Nb3SIBr3Cl3 (P3m1) / r²SCAN+rVV10 / electron effective mass in the ab plane 7.2 mₑ / conduction-band effective mass along c 2.0 mₑ